First-principles data

According to RPBE//rev-vdW-DF2, the reaction AlH3(N(CH3)3)* → AlH2(N(CH3)3)* + H* on Al/Ni-terminated NiAl(110) precovered with 8.5 CO per nm² (0.94 nm² cell) (remark: the saddle has no imaginary mode on a rigid slab; the layer rearranges into a higher form than its reference, and a lower one may exist) has an apparent activation barrier, referenced to the gas-phase reactant of 1.24 eV and a coverage-induced shift of the transition-state energy from its clean-surface value, both relative to the gas phase of 2.19 eV.
At the scalar-relativistic ωB97M-V level, a free pair of neutral boron and selenium atoms (lowest electronic state found, head-on collision, by centre-of-mass energy) (remark: not checked against measurements) shows a classical turning point at 1 eV of 1.330 angstrom, a classical turning point at 3 eV of 1.284 angstrom, a classical turning point at 10 eV of 1.175 angstrom, a classical turning point at 30 eV of 1.007 angstrom, a classical turning point at 100 eV of 0.756 angstrom and a classical turning point at 300 eV of 0.540 angstrom.
At the PBE0-D3(BJ)//ωB97X-D3(BJ) level, the gas-phase dissociative electron attachment e⁻ + ZrCl2(NMe2)2 → ZrCl2(NMe2)⁻ + NMe2 (remark: not checked against measurements) shows a 0 K thermochemical limit for the reaction of 3.02 eV.
According to HSE06, interstitial W in tetragonal PbTiO3 (P4mm) (remark: this charge state isn't settled) has a shortest W–O separation, defect charge 0 of 2.05 angstrom.
According to r2SCAN, an O atom (neighbours Ga at 1.81 Å (which has 4 O), Ga at 1.86 Å (4 O), In at 2.23 Å (6 O); 2.62 Å from the defect) at an O vacancy (charge +2; the missing O was bonded to 1 In, 1 Ga and 2 Zn; nearest metals Zn at 1.9 Å, Ga at 2.1 Å, Zn at 2.5 Å, In at 3.0 Å and Ga at 3.1 Å) in InGaZnO4 in the amorphous state (remark: not checked against measurements; a learned potential made the glass; without the cell's charged background, about 0.2 eV higher per unit of positive charge; with the core hole its sign may differ) has an O 1s binding energy shift without final-state effects, relative to the O average in the defect-free film of 0.43 eV and a defect-induced initial-state shift in the O 1s binding energy of the same atom of 0.70 eV.
At the r²SCAN+rVV10 level, polar o-HfO2 with 6.25% of the cations replaced by Si ((001) film at -2% biaxial strain, one quasi-random Hf30Si2O64 cell, uniform polarization reversal through the tetragonal structure) (remark: this method missed its lab check; the tetragonal structure is distorted; real films switch at far lower fields) shows an intrinsic Ec from the steepest slope of the path (forward) of 17.9 MV/cm and an intrinsic coercive field from max. dE/dP along the path, backward switching of 17.3 MV/cm.
At the ωB97X-D3(BJ) level, gaseous GeEt2Cl2⁺ (doublet, cation of: dichlorodiethylgermane) shows a shortest center-to-ligand Ge-C distance of 1.935 angstrom, a maximum Ge–C distance (central atom to ligand) of 2.225 angstrom, a Ge–Cl distance (center to ligand) of 2.091 angstrom, a θ_C-Ge-C of 103 degrees, a smallest ∠(C–Ge–Cl) of 102 degrees and a maximum C-Ge-Cl angle of 117 degrees.
At the PBEsol ΔSCF on r²SCAN+rVV10 geometries level, a C atom (in C13H17HfO; bonded to 3 H and C; C-C 1.49 Å) of the adsorbed product of the step O-H* + Hf(MeCp)2Me(OMe) → O-Hf(MeCp)2(OMe)* + CH4 on α-Al2O3 (0001) (hydroxylated, bridging OH: 15.3 nm⁻²) (coverage 0.73 per nm²) (remark: not checked against measurements; the product may have lower forms) shows a core-level C 1s binding-energy shift (relative to C bonded to 3 H and C in gaseous Hf(MeCp)2Me(OMe)) of -1.93 eV.
At the DD-PBE0 on r²SCAN+rVV10 geometries level, (Al, F) co-doped rutile TiO2 with 1 Al replacing Ti and 1 F replacing O in 8 formula units (lowest arrangement found, (001) film at 0% biaxial strain, space group Cm) (remark: not checked against measurements) shows a calculated bandgap energy of 3.45 eV.
At the LAK on r²SCAN geometries level, an O atom (bonded to 2 In and 2 Zn; 3.68 Å from the defect) at an O vacancy holding one H (charge -1; as H on metal; the missing O was bonded to 2 In, 1 Ga and 1 Zn; nearest metals Zn at 1.8 Å, In at 1.8 Å, Zn at 2.5 Å, In at 2.7 Å and In at 3.5 Å) in amorphous mixed oxide of indium, gallium and zinc in the atomic proportions 4:1:1 (remark: such values missed their lab check; a learned potential made the glass; it may ionize in a larger cell; metals trap two of the electrons, and in HSE06 such forms are almost never as stable as charge +1) shows a ¹⁷O C_Q of 1.81 MHz.
According to optB88-vdW//rev-vdW-DF2, AlH2(hexafluoroacetylacetonate) adsorbed on Ru(0001) (hfac: hexafluoroacetylacetonate) (remark: the same calculation in rev-vdW-DF2 missed its lab check on binding energies; some starts fell apart, so it may be short-lived) has a G_ads (harmonic), 10 Pa, 200 °C of -2.24 eV, a G_ads (harmonic), 10 Pa, 300 °C of -1.92 eV and a G_ads (harmonic), 10 Pa, 400 °C of -1.62 eV.
According to HSE06 on r²SCAN geometries, a Ga atom (bonded to 4 O; to 5 O without the defect; 2.11 Å from the defect) at an O vacancy (charge +2; the missing O was bonded to 3 Ga; nearest metals Ga at 1.9 Å, Ga at 2.1 Å, Ga at 2.3 Å, Ga at 3.0 Å and Ga at 3.1 Å) in Ga2O3 in the amorphous state (remark: such values missed their lab check; a learned potential made the glass; includes a lasting rearrangement of the glass) has a ⁷¹Ga quadrupole coupling C_Q (eQV_zz/h) of 17.6 MHz.
At the r²SCAN+rVV10 level, a C atom (in C2H6N; bonded to 3 H and N; C-N 1.47 Å) of the adsorbed product of the step Hf(NMe2)4 → Hf(NMe2)3* + NMe2* on AlN(10-10) (clean surface) (coverage 1.08 per nm²) (remark: the product may have lower forms) shows a minimum C–H bond length of 1.08 angstrom, a max. C-H bond distance of 1.10 angstrom and a vertical offset Δz from the highest non-H atom of the pre-adsorption surface of 2.6 angstrom.
According to PBEsol, perovskite BaTiO3:Hf (4 Hf_Ti per 8 f.u.) (one quasi-random cell, stress-free, space group Cc, pseudocubic axes a ≤ b ≤ c) (remark: the same calculation in PBEsol on the r2SCAN+rVV10 structure missed its lab check) has an optical dielectric constant ε_opt (E ∥ a) of 5.27, a high-frequency relative permittivity ε∞ in the b direction of 5.24 and a high-frequency dielectric constant along c of 5.24.
At the HSE06 level, Fe2P-type Pd2Ge (r2SCAN structure) shows an a-axis ρ₀λ figure of merit in the constant-mean-free-path approximation of 20.8 ×10⁻¹⁶ Ω m², a c-axis ρ₀λ figure of merit in the constant-mean-free-path approximation of 13.6 ×10⁻¹⁶ Ω m² and a product of bulk resistivity and electron mean free path ρ0λ (constant λ, conductivity averaged over directions) of 17.7 ×10⁻¹⁶ Ω m².
At the r²SCAN+rVV10//rev-vdW-DF2 level, C2H6* dissociation to C2H5* + H* on Si-terminated PtSi(011) (cell axes ordered b < a < c) (remark: the same calculation in rev-vdW-DF2 missed its lab check) shows an intrinsic activation energy of the surface step, from the adsorbed reactant of 1.04 eV and an apparent activation barrier, referenced to the gas-phase reactant of 0.78 eV.